According to DFT-r2SCAN, TiPtSi (titanium platinum silicide) [F-43m] (+1% biaxial strain in the (001) plane) has a calculated band gap of 1.0 eV.